We ran r2SCAN on ordered Sn1.5Ge0.5O3 in R3 and found that its bulk modulus is 33 GPa.
When Bi4Ti3O12 in R-3 is calculated with a fit to the RPA's screening (on r²SCAN's bands), the inverse range of the screening is 1.40 Å⁻¹.
When the Al2HgTe4 (110) surface in I-4 is calculated with r²SCAN+rVV10 (remark: may be polar), the surface energy is 0.55 J/m2.
We ran r2SCAN on AlAsCdGe3SSi3 in R3m and found that its free path beyond which half of the heat is carried at 300 K by the Boltzmann equation in r2SCAN is 70.3 nm, its share of the heat-carrying phonons' scattering that is by four-phonon collisions at 300 K by the Boltzmann equation in r2SCAN is 15.1 % and its rise in the lattice thermal conductivity in r2SCAN at 300 K with one isotope of each element is 19.7 %.
When the (001) surface of Ga2Te5 in C2/m is calculated with r²SCAN+rVV10, the surface energy is 0.15 J/m2.
We ran r2SCAN on NdYO3 in Pnma and found that its formation energy is -3.71 eV/atom.
We ran r2SCAN on ordered Hf0.75Zr0.25C in Pm-3m and found that its net magnetic moment is 0.00 μB/atom.
We ran r²SCAN with the gap of HSE06, with independent particles on Cl3Sb in R-3c and found that its film's extinction coefficient k at 248 nm is 1.03 and its film's refractive index n at 248 nm is 2.66.
We ran r²SCANh on O3TiZn in P2_1/c and found that its net magnetic moment is 0.00 μB/atom.
We ran r2SCAN on CaCu2Si2 in I4/mmm and found that its shear modulus is 61 GPa and its Young's modulus is 153 GPa.
We ran HSE06 on GaAl3As4 in I-42m and found that its theoretical least direct gap is 2.09 eV. In the lab, Ga0.25Al0.75As (alloy, F-43m) shows a smallest direct gap of 2.42 eV (300 K, Schottky barrier photoresponse).
When GaSiV6 in Pm-3 is calculated with r2SCAN, the density is 6.39 g/cm³, the energy above competing phases is 27 meV/atom, the cohesive energy is 4.81 eV/atom and the states at Fermi level is 1.01 per eV per atom.